Calculated properties

a free-standing (110) film of 8 cation layers cut from monoclinic (P21/c) Hf0.5Zr0.5O2, Hf and Zr in alternate planes, with 1 × (3 O replaced by 2 N) on each face per 38 Å² cell / r²SCAN+rVV10 (remark: not checked against measurements) / effective coordination number in cation layer 1 (counted from the face with the higher vacuum level) 4.8 / effective coordination number in cation layer 2 (counted from the face with the higher vacuum level) 5.8 / effective coordination number in cation layer 3 (counted from the face with the higher vacuum level) 6.8 / effective coordination number in cation layer 4 (counted from the face with the higher vacuum level) 6.6 / effective coordination number in cation layer 5 (counted from the face with the higher vacuum level) 6.6 / effective coordination number in cation layer 6 (counted from the face with the higher vacuum level) 6.8
free-standing (100) slab of nonpolar orthorhombic (Pbcn) ZrO2 with 6 cation layers, indexing cell: 5.0 × 5.6 × 5.2 Å, adsorbates: none / r²SCAN+rVV10 (remark: not checked against measurements; the Pbcn crystal isn't quite a minimum; it may have no barrier to the lower form; only metastable) / effective coordination number in cation layer 1 (counted from the surface, mean of both faces) 4.75 / effective coordination number in cation layer 2 (counted from the surface, mean of both faces) 6.25 / effective coordination number in cation layer 3 (counted from the surface, mean of both faces) 5.65